Simulation summary

Compound & Symmetry & Case & Theory & Remark & Log10 of the diffusivity in m²/s (100 °C) & Log10 of the diffusivity in m²/s (400 °C) & Log10 of the diffusivity in m²/s (800 °C) & Activation energy of diffusion (Arrhenius slope at 400 °C) [eV] & Log10 of the diffusion prefactor D0 in m²/s (400 °C) \\
\hline
Ti2CN & I4_1/amd & Cl_i diffusion, Cl on the C site with that C atom displaced, slowest direction, in the (001) plane & RPBE + harmonic transition-state theory on rescaled r2SCAN geometries and vibrations & not checked against measurements; the lowest interstitial has a host atom off its site, which may take a high barrier to reach; in the undisturbed crystal it would dissolve less, bind to vacancies much more strongly and perhaps move faster; the small cell strains the interstitial, raising its energy; the small cell strains the saddle, raising its energy; a lower path may have been missed; most of the impurity would be trapped at vacancies, so a measured diffusivity would be lower; reaching this path from the most stable site may cost more & -63.6 & -38.6 & -27.1 & 4.15 & -7.6 \\